DFT results

PbLa₂N (No. 129) | DFT-LDA | heat of formation -1.07 eV per atom